Calculated properties

PBEsol+D3(BJ) predicts that a (100)-oriented surface of GaBiO₄ [Cmmm] (9.9 Å film) has a work function of 7.04 eV. PBEsol predicts that a (110)-oriented surface of Ru₂NiAl₃ [P4/mmm] (4.2 Å film) has a surface formation energy of 2.45 J m⁻².